1. Sr2Mg2ZnHg3Si4 (Cm): r²SCAN Hg-site bond length averaged over the 7 nearest neighbours 2.852 Å